Computed values

- 4H-stannic sulfide (P63mc, #186), +2.25% [1-100]/[11-20] shear strain: r2SCAN+D3(BJ) energy relative to the unstrained cell 1.818 meV/atom, shear stress 1.121 GPa
- Pb3ZnSTeSe2 (Amm2): LDA (remark: doubtful: it relaxed to a cell whose proportions differ from the given one's by over 8%) formation energy -0.41 eV/atom
- K2BeGeTe4 (I-4, #82), +3% biaxial strain parallel to (001): rSCAN volume 34.5 Å³/atom
- Ta4WRu (P4/mmm, #123): GGA-PBEsol elastic constant C33 362.5 GPa, elastic constant C44 87.45 GPa, Drude plasma energy (mean over directions) 5.639 eV, Drude plasma energy (in the basal plane) 6.116 eV, Drude plasma energy (along c) 4.539 eV, resistivity times mean free path, ρλ (mean over directions) 10.94 10⁻¹⁶ Ω m²
- IrBiTe (Pca21, #29): optB88-vdW hole mass (harmonic mean over directions) 0.265 m_e
- CrMoPd8 (P4/m, #83): GGA-PBEsol (remark: not the ground state) volume 14.4 Å³/atom
- Ba2RuRhGe2 (P-4m2), +0.5% uniaxial strain along [100]: GGA-PBEsol lowest optical phonon at the zone centre (negative if imaginary) 72.03 cm⁻¹
- HfPbSi2O8 (I-4m2, #119): PET-OMat-S (machine-learned potential) volume 11.6 Å³/atom